DFT results

Q: What does MS-PBEl give for TaTi3P2 (I4mm) (remark: doubtful: the average over energy may be far from the value at the Fermi level itself, and can even change the other way)?
A: The density of states within about 0.2 eV of the Fermi energy is 0.538 states/eV per atom.

Task: estimate the MS-PBEl result for FeNiF₆ (R3̄, no. 148).
Answer: density of states within about 0.2 eV of the Fermi energy 0.178 states/eV per atom, degree of spin polarisation around E_F 100 % and largest atomic spin magnetic moment 3.958 μ_B

Q: What does rSCAN give for CaCrF₆ (R3̄m, no. 166) (on the lattice of SrCrF6)?
A: The density of states within about 0.2 eV of the Fermi energy is 0.580 states/eV per atom, the degree of spin polarisation around E_F is 100 % and the largest atomic spin magnetic moment is 2.040 μ_B.

Q: What does DFT (PBEsol) give for WGe₂ (tungsten digermanide) (P6₂22, no. 180)?
A: The density of states within about 0.2 eV of the Fermi energy is 0.277 states/eV per atom.

Q: What does optB88-vdW give for LaAuCu₂ (Amm2, no. 38)?
A: The density of states within about 0.2 eV of the Fermi energy is 0.491 states/eV per atom.

Q: What does WC give for Sc₅PdAl₄ (P4/mmm, no. 123) (remark: doubtful)?
A: The density of states within about 0.2 eV of the Fermi energy is 0.406 states/eV per atom.

Q: What does DFT (r2SCAN) give for MnNi₅Ga₄ (P4/mmm, no. 123) (at 10 GPa)?
A: The density of states within about 0.2 eV of the Fermi energy is 0.469 states/eV per atom, the degree of spin polarisation around E_F is -14.63 % and the largest atomic spin magnetic moment is 3.747 μ_B.

Task: estimate the DFT (PBEsol) result for Na₂CuSbS₄ (Amm2, no. 38) (-3% biaxial strain in the (001) plane) (remark: doubtful).
Answer: density of states within about 0.2 eV of the Fermi energy 0.644 states/eV per atom and strain energy per atom 5.442 meV per atom

Q: What does DFT (LDA) give for TaMoRuIr₅ (Pmm2, no. 25)?
A: The density of states within about 0.2 eV of the Fermi energy is 0.521 states/eV per atom.

Q: What does optB86b-vdW give for TaNb₂Cr₄Mo (Pmmm, no. 47)?
A: The density of states within about 0.2 eV of the Fermi energy is 0.678 states/eV per atom.

Task: estimate the r2SCAN+rVV10 result for LaRuGe (P4/nmm).
Answer: density of states within about 0.2 eV of the Fermi energy 0.763 states/eV per atom

Q: What does GFN1-xTB (tight binding) give for 1T-titanium disulphide (remark: doubtful: it relaxed to a cell whose proportions differ from the given one's by over 8%)?
A: The density of states within about 0.2 eV of the Fermi energy is 1.690 states/eV per atom, the average v_F is 0.489 10⁵ m/s, the modulus of rigidity (Hill average) is 14.60 GPa, the aggregate Young's modulus Y (VRH) is 39.74 GPa, the elastic constant C11 is 114.7 GPa and the elastic constant C12 is 24.46 GPa.

Q: What does rMS-RPBEl give for Ti₄RuAu (P4/mmm, no. 123)?
A: The density of states within about 0.2 eV of the Fermi energy is 0.556 states/eV per atom.

Task: estimate the DFT (LDA) result for HfV₂N (Cmmm, no. 65).
Answer: density of states within about 0.2 eV of the Fermi energy 1.058 states/eV per atom and average v_F 2.041 10⁵ m/s

Task: estimate the hybrid DFT (HSE06) result for Mn₂Co₃NiAu₂N (Fmm2, no. 42) (-0.75% biaxial strain in the (001) plane).
Answer: density of states within about 0.2 eV of the Fermi energy 0.345 states/eV per atom, degree of spin polarisation around E_F -43.64 % and largest atomic spin magnetic moment 3.659 μ_B

Task: estimate the DFT (r2SCAN) result for In5Au2SnSb (Imm2).
Answer: density of states within about 0.2 eV of the Fermi energy 0.376 states/eV per atom